Simulation summary

When P_Si (site 6 of 9) in C1 Si9 Sn2 in P3m1 (1 in every 27 substituted) is calculated with HSEsol, the DOS within ~0.4 eV of EF is 0.177 states/eV per atom.
We ran GGA-PBEsol on the Mg-Au-Zn-Ga compound Mg₂₃AuZn₄Ga₄ in P1 and found that its DOS within ~0.4 eV of EF is 0.383 states/eV per atom.
We ran HSE12s on the (110) surface plane of Fe-Pd-Zn compound FePd₂Zn in P4/mmm (5.9 Å thick layer) and found that its total magnetic moment per atom is 1.0 μB/atom.
When As_Ni in CrB-type nickel monoboride (1 in every 12 substituted) is calculated with r²SCAN, the a is 3.032 Å, the cell parameter along the b axis is 7.272 Å, the c lattice constant is 3.005 Å, the mean distance between the dopant and its 7 nearest neighbours is 2.227 Å and the volumetric strain based on volume per atom is 4.881 %.
When the (010) surface plane of imiterite (Ag₂HgS₂) (11.8 Å thick layer) is calculated with HSE12s, the computed bandgap is 1.7 eV.
We ran GGA-PBEsol on the (0001) surface of Ta2WCo9 in P-3m1 (12.4 Å film) and found that its surface energy is 3.1 J/m2.
We ran HSE on the scandium telluride Sc₃Te₄ in Cmmm and found that its DOS within ~0.4 eV of EF is 0.319 states/eV per atom.
When Sc5SbBi4 in Immm is calculated with LDA, the DOS within ~0.4 eV of EF is 0.229 states/eV per atom.
We ran HSE on the (110) surface plane of V-Pt-Ga compound VPtGa in I4mm (3.9 Å thick layer) and found that its workfunction is 4.6 eV.
We ran LDA on the (10-10) surface plane of silver(I) fluoride (AgF) in P6₃/mmc (13.2 Å thick layer) (remark: doubtful: it includes the strain energy of another functional's geometry) and found that its surface energy is 0.5 J/m2.
When the (100) surface plane of rhodium silver fluoride RhAg₂F₈ in C2/m (9.6 Å thick layer) is calculated with AM05 (remark: doubtful: it includes the strain energy of another functional's geometry), the surface energy is 0.2 J/m2.
When Li2 Mg1 S1 Si1 Te3 in Cm is calculated with GGA-PBEsol, the formation energy from the elements is -0.7 eV per atom.